Computed values

[r2SCAN] CaYAgZn (space group P4mm): shear modulus = 26.5 GPa, Young's modulus = 67.6 GPa, Poisson ratio = 0.27, density = 5.24 g/cm³, hydrostatic bulk modulus = 49.6 GPa, universal anisotropy index = 0.12
[r2SCAN] Sc2Co3Pt (space group P6_3/mmc): nearest neighbours (Co–Co) = 2.36 Å, nearest neighbours (Co–Pt) = 2.61 Å, nearest neighbours (Sc–Co) = 2.85 Å
[r²SCAN + spin-orbit coupling] alpha-MnMoO4-type CrVO4 (space group C2/m): magnetic anisotropy constant = 0.024 MJ/m³, magnetic anisotropy energy = 0.011 meV per magnetic atom
[r²SCAN+U shifted to the HSE06 gap] Ba2UZrO6 (space group C2/m): refractive index at 589 nm (at 59° from a) = 2.14, refractive index at 589 nm (at 24° from c) = 2.16, refractive index at 589 nm (along b) = 2.19
[r2SCAN] Na2HfTeO6 (space group R-3): electrons per atom (filled shells, O 2p) = 5.1, band centre from the valence band top (filled shells, O 2p) = -2.11 eV
[r2SCAN] Y4GeO8 (space group Pnma): elastic constant (C44) = 52.4 GPa, elastic constant (C55) = 58.8 GPa, elastic constant (C66) = 66.4 GPa
[r2SCAN] La4FeGa (space group P-1): mean Bader basin volume (La) = 29.6 Å³, mean Bader basin volume (Fe) = 24.0 Å³, mean Bader basin volume (Ga) = 35.3 Å³
[r²SCAN+rVV10] AgSbSe3 (space group C2/m): elastic constant (C44) = 16.3 GPa, elastic constant (C55) = 7.5 GPa, elastic constant (C66) = 7.5 GPa, elastic constant (C15) = -6.5 GPa, elastic constant (C25) = -3.8 GPa, elastic constant (C35) = 3.9 GPa
[r2SCAN] Pa2SbN2 (space group I4/mmm): volume = 19 Å³/atom
[r²SCAN+U] NaAg2CrCl6 (space group P2_1/c): energy of formation = -1.2 eV/atom
[r2SCAN] Ti3CTe (space group Cmcm): electrons per atom (filled shells, Te 5p) = 4.4, band centre from the Fermi level (filled shells, Te 5p) = -5.18 eV
[r²SCAN + spin-orbit coupling] CaY12Co6 (space group Im-3): orbital moments (spins along a, Y) = -0.004 μB, orbital moments (spins along a, Co) = 0.043 μB